Simulation summary

r²SCAN+U run on monoclinic Li₅Fe₃Si₂O₁₀ in C2 finished: ρ_calc = 4.07 g cm⁻³
r2SCAN run on K3Ag2Cu2O8 in P-1 finished: O p contribution to the DOS at the Fermi level = 76 %
r2SCAN run on monoclinic Cs₂K₂OsO₄ in C2/m finished: ρ_calc = 5.00 g cm⁻³, E_coh = 3.92 eV atom⁻¹
r²SCAN+rVV10 run on hexagonal Ti₂AlN in P6₃/mmc finished: cell volume per atom = 13.0 Å3/atom